Computed values

amorphous In-Ga mixed oxide with a molar In-to-Ga ratio of 2:1, O atom (bonded to 1 In and 2 Ga; 2.89 Å from the defect) at an O vacancy holding two H (charge 0; as two H on metals; the missing O was bonded to 1 In and 2 Ga; nearest metals Ga at 1.9 Å, Ga at 2.0 Å, In at 2.5 Å, In at 3.1 Å and In at 3.3 Å) | LAK on r2SCAN geometries (remark: such values missed their lab check; a learned potential made the glass) | quadrupole coupling C_Q of ¹⁷O 4.68 MHz
HF-induced Si–N bond scission at the SiF2-NH unit of the silicon nitride model ring SiF2NH(SiH2NH) in water, +3 explicit H2O, 1 M etchant, associative route, 2nd alternative to the lowest route found | ωB97M-V/C-PCM//B3LYP-D4 (remark: this method missed its lab check; ωB97M-V's Si-N barriers are far below those from measured etch rates) | Gibbs energy barrier at 25 °C (largest rise from the reactants or any minimum reached first) 76.5 kJ/mol
HCHO on Rh(111) precovered with C5HF6O2 (hfac) at 1.3 per nm², 1.57 nm² cell, hfac: hexafluoroacetylacetonate | r2SCAN+rVV10//rev-vdW-DF2 (remark: the same calculation in rev-vdW-DF2 missed its lab check on clean surfaces; the slab's lower magnetic state isn't used; the clean surface's cell may differ in width) | change in adsorption energy from the clean surface (positive if weaker) -0.06 eV
wurtzite AlN (P63mc), Ti on Al's site next to Y on Al's site, charge -1, spin 1, about Cs symmetry, nucleus: Al with 4 N at 1.83 to 1.91 Å, 3.17 Å from the atom with the most spin, mean of 2 alike | r2SCAN on HSE06 geometries (remark: the isotropic part lacks core polarization) | isotropic ²⁷Al hyperfine coupling a 6.42 MHz | axial ²⁷Al hyperfine coupling b (A∥ = a + 2b) 0.57 MHz
additional vanadium atom in the amorphous W39Si23N38 matrix, initially placed in the largest voids and relaxed, averaged over sites | RPBE on r2SCAN geometries (remark: the same calculation in r2SCAN missed its lab check; a learned potential made the glass; the glass settled further at some sites; single hops understate the barrier to diffusion) | barrier of the easiest single hop 1.41 eV | solution energy at the easiest hop's saddle (against bulk V) 1.06 eV
P42/nmc-phase ZrO2 whose cation sites are 12.5% Al and whose O sites are 3.12% vacant, the vacancies compensating the dopant, +2% biaxial strain relative to the polar phase's (111) plane, lowest-energy orientation for this phase, one Zr28Al4O62 SQS cell | LDA (remark: not checked against measurements; the tetragonal cell is distorted, and is tetragonal only on average) | calculated band gap (counting any defect levels) 3.8 eV
dissociation of adsorbed Si2H6 into SiH3SiH2* and H* on Ir(211) bearing 1.6 hexafluoroacetylacetonate per nm², 1.82 nm² cell, hfac: hexafluoroacetylacetonate | harmonic transition-state theory on r2SCAN+rVV10//rev-vdW-DF2 (remark: the same calculation in rev-vdW-DF2 missed its lab check on clean surfaces' barriers; any barrier to entering the layer is left out) | log10 of the reaction probability per collision from the gas (300 °C, if the layer doesn't block it) -1.0
α-GaN, complex formed by a Si dopant on a Ga site and a Li dopant on a Ga site, charge +1, spin 1, about C1 symmetry, nucleus: Ga with 4 N at 1.93 to 1.98 Å, 1.94 Å from the atom with the most spin | r2SCAN on HSE06 geometries | quadrupole coupling eQVzz/h of ⁶⁹Ga -10.9 MHz | net spin on the atom (in its Voronoi cell) -0.006 electrons
AlRu (Pm-3m, cubic), Zr dopant on an Al site | RPBE on r2SCAN geometries (remark: not checked against measurements) | solution energy (against bulk Zr and bulk Al) -0.03 eV
interstitial O in a non-crystalline In-Ga-Zn mixed oxide (In:Ga:Zn = 3:2:1 by moles of metal), charge -2, as an oxide ion, with O bonded to Zn at 1.98 Å, In at 2.08 Å, In at 2.17 Å | r2SCAN (remark: a learned potential made the glass) | highest harmonic wavenumber of the defect's atoms, with the host held 557 cm-1 | Bader charge of that O -1.29 e
freestanding Hf0.5Zr0.5O2 membrane with (100) faces and 6 cation layers, derived from the polar oIII polymorph (Pca2_1), polar axis ∥ c, Hf–Zr alternating planes, 1×2 cell, bare, 1 Mg on Hf and 1 V_O per 51 Å² cell, dopants one cation layer beneath the surface at the lower-vacuum-level face (as found before doping) | r2SCAN on r2SCAN+rVV10 geometries (remark: not checked against measurements) | solution energy (taking up rock-salt MgO and giving off monoclinic HfO2) 0.888 eV per Mg | change on doping in the vacuum-level step (face with the higher vacuum level before doping minus face with the lower vacuum level before doping) -0.26 eV
hydroxylated α-Al2O3(0001) with a bridging OH density of 15.3 nm⁻², band of the rock of CH3 bonded to Si (mixed with the antisymmetric Si-C stretch of CH3 bonded to Si; Al-O stretch of OH bonded to two Al; the 3rd highest in wavenumber of 3 such; 2 modes per cell) at the reacting site after the step O-H* + SiMe3(NMe2) → O-SiMe3* + HNMe2, 1.4 nm² surface cell | r2SCAN+rVV10 (remark: such values missed their lab check in r2SCAN+rVV10; the product may have lower forms) | harmonic wavenumber (intensity-weighted mean) 660 cm-1 | harmonic wavenumber with D in place of H 511 cm-1
bixbyite In2O3, Au dopant on an In site, charge +1, spin 1/2, on the In site with 6 O at a mean 2.18 Å, about Ci symmetry, nucleus: O with 1 Au at 2.03 Å and 3 In at 2.22 to 2.27 Å, 2.03 Å from the atom with the most spin, mean of 4 alike | HSE06 (remark: this charge is never the stable one) | isotropic ¹⁷O hyperfine coupling a -7.69 MHz | axial ¹⁷O hyperfine coupling b (A∥ = a + 2b) -4.80 MHz | quadrupole coupling eQVzz/h of ¹⁷O -7.52 MHz | field-gradient asymmetry η 0.23 | net spin on the atom (in its Voronoi cell) 0.024 electrons | net s spin on the atom (in its PAW sphere) 0.001 electrons
ZrAl3 (I4/mmm, tetragonal), free-standing (001) nanofilm (thickness 1.08 nm), D0_23, 7-layer slab, both surfaces Al-terminated, cut 2.14 Å above the underlying Al/Zr layer, T = 300 K, transport along [010] | r2SCAN (remark: not checked against measurements) | ballistic conductance per width (Fermi level shifted by -0.2 eV) 8.20 G₀/nm | ballistic conductance per width (Fermi level shifted by -0.1 eV) 8.36 G₀/nm | ballistic conductance per width (Fermi level shifted by +0.1 eV) 7.13 G₀/nm | ballistic conductance per width (Fermi level shifted by +0.2 eV) 7.13 G₀/nm
alpha-cristobalite SiO2 (101) surface carrying 4.9 × 10¹⁴ single silanols/cm², band of the bend of OH bonded to Si (mixed with the Si-O stretch of OH bonded to Si; motion of the slab's own bonds; the higher in wavenumber of 2 such; 2 modes per cell) at the reacting site after the step O-SiMe3* + MoO2Cl2 → O-MoO2Cl* + SiMe3Cl (earlier: SiMe3(NMe2) binds at O-H and loses NMe2 as HNMe2), 1.6 nm² surface cell | PBEsol (remark: not checked against measurements; the product may have lower forms) | infrared intensity (per cell, field normal to the surface) 68 km/mol
a-In–Ga–Zn–O with cation ratio In:Ga:Zn = 1:2:1, Zn atom (bonded to 5 O; 2.87 Å from the defect) at an O vacancy holding two H (charge +2; as one H on metal and a hydroxyl; the missing O was bonded to 2 Ga and 1 Zn; nearest metals Ga at 1.6 Å, Zn at 2.7 Å, Ga at 2.8 Å, Ga at 2.8 Å and Ga at 3.1 Å) | LAK on r2SCAN geometries (remark: such values missed their lab check; a learned potential made the glass) | quadrupole coupling C_Q of ⁶⁷Zn -26.9 MHz
bare β-Si3N4(0001), F atom (in CF2; bonded to C; one of 2 alike) of reacted CF4 (split into CF2 (on N) and 2 × F (on Si)), coverage 0.67 per nm² | r2SCAN+rVV10 (remark: the surface is metastable, as it has a lower form; other products may be lower) | bond length F-C 1.31 Å | height above the adsorbate-free surface's top heavy atom 3.1 Å
Ti2CN (I41/amd), K migration by the vacancy mechanism, an ordered alloy, on Ti's site, paired with a vacancy of Ti | r2SCAN | Bader charge of K (in the lowest state) 0.62 e | magnetic moment of K (in the lowest state) 0 μB | relaxation volume (in the lowest state) 7.4 Å³ | shortest K-N distance (in the lowest state) 2.33 Å | shortest K-C distance (in the lowest state) 2.55 Å | shortest K-Ti distance (in the lowest state) 2.72 Å
reactant complex of the gas-phase oxidative addition Ru(Me-amd)2(CO) + SiH2Cl2 → Ru(Me-amd)2(SiH2Cl)Cl(CO), singlet; Me-amd: N,N'-dimethylacetamidinate | ωB97M-V//ωB97X-D3(BJ) (remark: not checked against measurements) | enthalpy at 298 K relative to the separated reactants -136.9 kJ/mol
amorphous In-Ga oxide (In:Ga = 1:1), Ga atom (bonded to 4 O; 3.90 Å from the defect) at an O vacancy (charge +2; the missing O was bonded to 3 In and 1 Ga; nearest metals In at 2.0 Å, In at 2.1 Å, Ga at 2.3 Å, In at 2.5 Å and Ga at 3.3 Å) | r2SCAN (remark: not checked against measurements; a learned potential made the glass; without the cell's charged background, about 0.2 eV higher per unit of positive charge; with the core hole its sign may differ) | initial-state Ga 1s binding-energy shift (relative to its element's mean in the defect-free film) 0.33 eV | initial-state Ga 1s binding-energy shift (relative to the same atom without the defect) 0.42 eV
A-La2O3, Bi dopant on a La site, charge +2, on the O site with 4 La at 2.37 to 2.45 Å, atom: Bi with 6 O at 2.12 to 2.21 Å, part of the defect | PBEsol ΔSCF on r2SCAN geometries (remark: such values missed their lab check, which had only other elements; the frozen core may make Bi's shifts too large; less sure, as charge may have moved towards the hole) | core-level Bi 4f binding-energy shift (relative to Bi on La's site at charge 0) 0.37 eV
reaction of BI2CH3 with HI to form BI3 and CH4 in the gas phase | transition-state theory with Eckart tunneling on ωB97M-V//ωB97X-D3(BJ) (remark: this method missed its lab check on rates) | log10 of the rate constant in cm³ molecule⁻¹ s⁻¹ (100 °C, high-pressure limit) -31.1 | log10 of the rate constant in cm³ molecule⁻¹ s⁻¹ (200 °C, high-pressure limit) -27.5 | log10 of the rate constant in cm³ molecule⁻¹ s⁻¹ (300 °C, high-pressure limit) -25.2 | log10 of the rate constant in cm³ molecule⁻¹ s⁻¹ (400 °C, high-pressure limit) -23.5
diamond(001) (2×1), H-covered apart from the site, reaction SiH2(g) → SiH2* (addition to dangling bonds; one Si atom bonds to the bare site) at a bare C atom, adjacent C-H group, surface supercell of 1.01 nm² | RPBE//r2SCAN+rVV10 (remark: not checked against measurements; a structure isn't fully relaxed) | reaction energy (from the separated reactants to the product) -2.26 eV
beta-Ga2O3, complex formed by a Zr dopant on a Ga site and a N dopant on an O site, charge-state-specific ground-state geometry | HSE06 (remark: not checked against measurements) | relaxation volume (charge 0) 10.9 Å³ | slope of the formation energy with tensile biaxial strain in the (001) plane (charge 0) -184 meV/% | slope of the formation energy with tensile strain under uniaxial stress along [100] (charge 0) -44 meV/%